Calculated properties

compound	symmetry	case	functional	remark	highest-frequency Γ mode without LO–TO splitting [cm^-1]
rhombohedral Hf2Ti2C3N	R-3m, No. 166	-	PET-OMAD-S (machine-learned potential)	without LO-TO splitting	691
TlSe-type indium monotelluride	-	ε_[110] = -1.5%, uniaxial	GGA-PBE	without LO-TO splitting	177
cubic TaAl2	Fm-3m, No. 225	-	GGA-PBE	without LO-TO splitting	262
GaAl2PAs2	I-4m2	+1% biaxial strain in the (001) plane	PBE+D3(BJ)	without LO-TO splitting	412